[r²SCAN+rVV10] CsTmCdBr6 (space group P312): electron effective mass mn* (density of states) = 0.68 m_0, effective density of states in the conduction band at 300 K = 1.4e+19 cm^-3, gap to the next-higher conduction band = 1.15 eV, hole mass = 6.0 m_0, m*_DOS,h = 11 m_0, effective DOS Nv (T = 300 K) = 9e+20 cm^-3
[r²SCAN+rVV10] C₁₇H₁₆N₄O₂ (space group No. 2): electron effective mass mn* (density of states) = 2.1 m_0, effective density of states in the conduction band at 300 K = 7.9e+19 cm^-3, gap to the next-higher conduction band = 0.01 eV, hole mass = 2.9 m_0, m*_DOS,h = 5.5 m_0, effective DOS Nv (T = 300 K) = 3.2e+20 cm^-3
[r²SCAN+U] Li₄V₅O₁₀ (space group No. 1): electron effective mass mn* (density of states) = 12 m_0, effective density of states in the conduction band at 300 K = 1.1e+21 cm^-3, energy separation to the next conduction band of the same spin = 0.09 eV, m*_DOS,h = 22 m_0, effective DOS Nv (T = 300 K) = 2.7e+21 cm^-3, energy offset ΔE to the next same-spin valence band = 0.01 eV
[r2SCAN meta-GGA] Na₃Ce₂PuS₆ (space group No. 12): electron effective mass mn* (density of states) = 15 m_0, effective density of states in the conduction band at 300 K = 1.5e+21 cm^-3, energy separation to the next conduction band of the same spin = 0.02 eV, m*_DOS,h = 26 m_0, effective DOS Nv (T = 300 K) = 3.3e+21 cm^-3, energy offset ΔE to the next same-spin valence band = 0.02 eV
[r²SCAN+rVV10] C₁₁H₁₁ClN₂O (space group No. 4): electron effective mass mn* (density of states) = 12 m_0, effective density of states in the conduction band at 300 K = 1e+21 cm^-3, gap to the next-higher conduction band = 0.00 eV, hole mass = 10 m_0, m*_DOS,h = 8.5 m_0, effective DOS Nv (T = 300 K) = 6.3e+20 cm^-3
[r²SCAN+rVV10] Cs2K3NaCl6 (space group C2/m): electron effective mass mn* (density of states) = 0.44 m_0, effective density of states in the conduction band at 300 K = 7.3e+18 cm^-3, gap to the next-higher conduction band = 1.56 eV, hole mass = 14 m_0, m*_DOS,h = 17 m_0, effective DOS Nv (T = 300 K) = 1.7e+21 cm^-3
[r²SCAN+rVV10] CsLiAc2S4 (space group Cmcm): electron effective mass mn* (density of states) = 0.76 m_0, effective density of states in the conduction band at 300 K = 1.7e+19 cm^-3, gap to the next-higher conduction band = 0.00 eV, hole mass = 2.3 m_0, m*_DOS,h = 4.1 m_0, effective DOS Nv (T = 300 K) = 2.1e+20 cm^-3
[r2SCAN meta-GGA] W₁₁MoO₃₆ (space group No. 47): electron effective mass mn* (density of states) = 0.88 m_0, effective density of states in the conduction band at 300 K = 2.1e+19 cm^-3, gap to the next-higher conduction band = 0.02 eV, hole mass = 2.4 m_0, m*_DOS,h = 5.7 m_0, effective DOS Nv (T = 300 K) = 3.4e+20 cm^-3
[r²SCAN+rVV10] SrHTe (space group No. 160): electron effective mass mn* (density of states) = 1.6 m_0, effective density of states in the conduction band at 300 K = 5.1e+19 cm^-3, gap to the next-higher conduction band = 0.98 eV, hole mass = 0.74 m_0, m*_DOS,h = 1.3 m_0, effective DOS Nv (T = 300 K) = 3.8e+19 cm^-3
[r²SCAN+rVV10] RbRe₃Br₁₀ (space group No. 12): electron effective mass mn* (density of states) = 9.8 m_0, effective density of states in the conduction band at 300 K = 7.7e+20 cm^-3, gap to the next-higher conduction band = 0.00 eV, hole mass = 12 m_0, m*_DOS,h = 11 m_0, effective DOS Nv (T = 300 K) = 9.1e+20 cm^-3
[r2SCAN meta-GGA] BiF₃ (space group No. 194): electron effective mass mn* (density of states) = 9.0 m_0, effective density of states in the conduction band at 300 K = 6.7e+20 cm^-3, gap to the next-higher conduction band = 0.00 eV, hole mass = 1.7 m_0, m*_DOS,h = 19 m_0, effective DOS Nv (T = 300 K) = 2e+21 cm^-3
[r2SCAN meta-GGA] AuSiP (space group No. 160): electron effective mass mn* (density of states) = 0.59 m_0, effective density of states in the conduction band at 300 K = 1.1e+19 cm^-3, gap to the next-higher conduction band = 1.45 eV, hole mass = 0.26 m_0, m*_DOS,h = 3.1 m_0, effective DOS Nv (T = 300 K) = 1.4e+20 cm^-3